At the transition-state theory on rev-vdW-DF2//r²SCAN+rVV10 level, tetrakis(dimethylamido)hafnium adsorbed on a full inhibitor layer of ethanol (bound by EtOH + OH* → C2H5O* + H2O; 5.4 per nm²) on amorphous Al2O3 with 7.2 OH/nm² (1.11 nm² periodic slab, gas held at 10 Pa) (remark: not checked against measurements; one patch of a glass that a learned potential made; the slab has a lower form; with estimated vibrations) shows a log₁₀ of the equilibrium fractional surface coverage of the undissociated molecule at 250 °C, reactions excluded of -9.5.